Computed values

According to rev-vdW-DF2, HCOOH(ads) → CHOH(ads) + O(ads) on Ru(10$\bar{1}$5) with 2.2 nm⁻² of preadsorbed trimethylenemethane (1.35 nm² cell, tmm: trimethylenemethane) (remark: this method missed its lab check on clean surfaces' barriers; the layer rearranges into a lower form than its reference; the layer has a lower arrangement that the search missed; counts from the reactant's rearranged layer; the search may have missed a lower arrangement of the layer) has a reverse activation energy relative to the separately adsorbed products of 1.46 eV. According to r2SCAN+rVV10, Cl2 adsorbed on a free monolayer of WS2 (coverage 0.72 per nm², intact) has a shortest nonbonded distance from Cl of the adsorbed species to S of the substrate surface of 2.82 Å and a largest change in Cl–Cl bond distance upon adsorption of 0.042 Å. According to HISS, an As vacancy near the interface of Al$_2$O$_3$ on cation-terminated In$_{0.5}$Ga$_{0.5}$As(001) (4.9 Å into the In0.5Ga0.5As from interface 1, the upper cation-terminated (001) face of In0.5Ga0.5As against Al2O3, at a site bonded to 2 Ga + 2 In) (remark: one site in one model; one charge is only metastable; the defect moves or rebonds away from this site; the same calculation in HSE06 missed its lab check) has a defect transition level (-1/-3) above E$_V$ of In$_{0.5}$Ga$_{0.5}$As of 1.33 eV. At the B2GP-PLYP-D3(BJ)//ωB97X-D3(BJ) level, gaseous MnCp(CO)2(N2) (name: dicarbonyl(cyclopentadienyl)(dinitrogen)manganese) (remark: not checked against measurements; the double hybrid and the other functionals disagree; spin-contaminated) shows an adiabatic EA with the anion optimized to a complex of weakly interacting fragments of -0.83 eV. At the rev-vdW-DF2 on r2SCAN+rVV10 geometries level, the reaction Hf-O + HBr → Hf-Br + H-O of one molecule with one Hf-O bond in amorphous Hf2Si2O5N2 (at one 2.05 Å bond picked for a low transition state, with the attacked Hf bonded to 4 O and 1 N, and the leaving O to 1 Si and 1 Hf at an angle of 139° to the bond) (remark: the same calculation in r2SCAN+rVV10 missed its lab check on reaction energies; a learned potential made the glass; other bonds change too; the search is unsure in glasses with a metal; the molecule splits at another bond first; the attacked bond doesn't fully break) shows a product-state energy with the free molecule plus empty glass as the zero of energy (negative = more stable) of -1.11 eV. At the GGA-PBEsol level, molybdenum disilicide (MoSi$_2$) (P6$_2$22) (C40 structure, in tension along [0001], other stresses relaxed) (remark: treated as a metal, though r2SCAN gives it a small gap; past the first instability in r2SCAN) shows a true stress σ at a tensile strain of 30% of 37.6 GPa and a true stress σ at a tensile strain of 32.5% of 37.0 GPa. At the r²SCAN level, Be on Al's site in Al3Sc (Pm-3m) shows a q$_{Bader}$(Be) of -0.01 e, a magnetic moment on the Be atom of 0 μB, a d$_{min}$(Be-Al) of 2.84 Å and a d$_{min}$(Be-Sc) of 2.87 Å. At the transition-state theory on rev-vdW-DF2//r2SCAN+rVV10 level, the reaction O-SiCl3* + N2H4 → O-SiCl2(NHNH2)* + HCl (co-reactant's ligand exchange; following O-H* + SiCl4 → O-SiCl3* + HCl; the grafted Si is bonded to one O of the surface) on low-cristobalite SiO$_2$(101) carrying 4.9 single (Q³) SiOH groups per 100 Å² (1.63 nm² cell) (remark: r2SCAN+rVV10 missed its lab check on barriers; a lower path may exist; the products lie above the transition state) shows a log_10 r for barrier crossing from the gas phase (r in s⁻¹ per unoccupied site, p = 1 Torr, T = 300 °C) of 4.3, a log_10 r for barrier crossing from the gas phase (r in s⁻¹ per unoccupied site, p = 1 Torr, T = 400 °C) of 3.8, a lg(k/s⁻¹) for passage over the barrier from the adsorbed state at 100 °C of 5.9, a lg(k/s⁻¹) for passage over the barrier from the adsorbed state at 200 °C of 7.2, a lg(k/s⁻¹) for passage over the barrier from the adsorbed state at 300 °C of 8.1 and a lg(k/s⁻¹) for passage over the barrier from the adsorbed state at 400 °C of 8.7. At the r2SCAN ΔSCF on r2SCAN+rVV10 geometries level, a surface Hf atom (bonded to 6 O, and to Cl of the adsorbate; 3.5 Å below the adsorbate-free surface's top heavy atom) beside reacted Si2Cl6 (split into Cl5FSi2 (with F from the slab, on Hf) and Cl (on Hf)) on amorphous HfO$_2$ bearing 6.7 fluorine atoms per square nanometer (coverage 0.84 per nm²) (remark: its lab check passed, but had no case like this; one small patch, and a learned potential made the glass; the surface is metastable, as it has a lower form; other products may be lower; less sure for a transition metal in a compound) shows a Hf 4f7/2 chemical shift referenced to the substrate's own Hf 4f7/2 line of 0.36 eV, an initial-state contribution to the Hf 4f7/2 core-level shift relative to the substrate peak of 0.40 eV and a final-state component of the Hf 4f7/2 CLS (referenced to the substrate line) of -0.04 eV. At the PBEsol ΔSCF on r2SCAN+rVV10 geometries level, a Zn atom (bonded to 2 C, and to 2 Si and 2 Ti of the surface) of intact adsorbed ZnMe2 on TiSi$_2$(001) (Strukturbericht C54, clean surface) (coverage 0.64 per nm²) (remark: not checked against measurements; the thin slab distorts; the surface is metastable, as it has a lower form) shows a core-level Zn 2p3/2 binding-energy shift (relative to Zn bonded to 2 C in gaseous ZnMe2, after adding the adsorbate-free surface's work function) of -3.23 eV. According to HSE06 on r2SCAN geometries, an O atom (neighbours Ga at 1.93 Å (which has 5 O), In at 2.11 Å (5 O), Ga at 2.15 Å (5 O); 2.47 Å from the defect) at an O vacancy with one H 4.2 Å away (charge 0; as H on metal; the missing O was bonded to 2 In and 1 Ga; the metals nearest to the vacant site are Ga at 1.9 Å, Zn at 1.9 Å, Zn at 2.3 Å, In at 3.1 Å and Ga at 3.8 Å) in a-In–Ga–Zn–O with cation ratio In:Ga:Zn = 1:3:2 (remark: a learned potential made the glass; this form is never the stable one in HSE06) has an integrated s spin density within the atom's PAW sphere of 0.003 electrons and an on-site p spin magnetisation within the PAW radius of 0.024 electrons. At the HSE level, the point defect Au$_{\mathrm{Sc}}$ in ScAl$_7$N$_8$ (Cm) (an ordered alloy) (remark: spin-orbit coupling matters here, and is left out; less sure for a partly filled d or f shell; a charge may not be stable; the carriers may be the host's own; the host's gap may be too narrow) shows a (+2/+1) thermodynamic transition level above the valence band edge of 0.25 eV and a (+2/+1) thermodynamic transition level below the conduction band edge of 5.09 eV.